Computed values

compound; symmetry; system; theory; result
Ca5V3O13; P-6; -; HSE; theoretical bandgap energy 4.00 eV
KPd2InGe; P4/nmm; -; r2SCAN+rVV10; ΔEf -0.40 eV atom⁻¹
Ni3BeSi2; P-3m1; -; r²SCAN; K0 210 GPa
GeB2O4; Ama2; -; r²SCAN; volume per atom 9.1 Å³ per atom
Ca3CrN3; P6_3/m; -; r²SCAN; ΔEf -1.06 eV atom⁻¹
Sr7CuPd8F48; P-1; -; HSE; ΔEf -2.30 eV atom⁻¹
CaCu2O2; I4_1/amd; -; the study of doping limits (r2SCAN, against HSE06's band edges); n-type dopability limit below the conduction-band minimum (CBM) 1.78 eV
CaLu3CuAu3Si4; P6_3/mmc; -; r²SCAN; K0 99 GPa
PdAuSe4; P2/m; -; r2SCAN+rVV10; net spin moment 0.00 μ_B/atom
Mo6Os7Ir2N3; P-62m; -; r²SCAN; "ρ_calc 16.64 g/cm³; energy relative to competing phases 49 meV/atom; E_coh 6.87 eV atom⁻¹; N(EF) 0.53 per eV per atom"
HfTi2O6; Pnma; -; HSE; "clamped-ion dielectric permittivity ε(∞) 5.32; lowest Γ-point optical vibrational wavenumber 81 1/cm; frequency of the highest optical mode at the Γ point (LO–TO splitting included) 878 1/cm"
Li3PSe4; Pmn21; (010) surface; r²SCAN; surface energy σ 0.23 J m-2
Co3GaB; Pm-3m; -; r²SCAN; theoretical bandgap energy 0.00 eV
monoclinic InGaO3; C2/m; -; G0W0@r2SCAN (with r2SCAN's spin-orbit coupling added); "theoretical Eg^dir (G0W0+SOC) 4.04 eV; theoretical G₀W₀+SOC gap difference Eg(direct) − Eg(fundamental) 0.05 eV"
Ba2Al8S13(101) surface; Pm; -; r²SCAN; surface energy σ 0.47 J m-2
Ca2Mg3AgAs4; P-3m1; -; r²SCAN; ΔEf -0.93 eV atom⁻¹
ZnAlAsS; Pca2_1; -; r²SCAN; net spin moment 0.00 μ_B/atom
Fe3Co2; R-3m; -; r²SCAN; ΔEf -0.16 eV atom⁻¹
Mn2FeAl(112) surface; Imm2; -; RPBE; DFT (RPBE) adsorption energy for N* -0.97 eV
RbCdCl3; Pnma; -; r2SCAN+rVV10; "ρ_calc 3.71 g/cm³; energy relative to competing phases 13 meV/atom; E_coh 3.01 eV atom⁻¹"
Cu2PtSiSe4(110) surface; I-42m; -; r²SCAN; surface energy σ 0.13 J m-2
PaFe2Ga2C; P4/mmm; -; r²SCAN; net spin moment 0.73 μ_B/atom
LiZn6AlO8; Pmn2_1; -; r2SCAN+rVV10; ΔEf -1.99 eV atom⁻¹
Cd2PCl; Pna2_1; -; r2SCAN+rVV10; net spin moment 0.00 μ_B/atom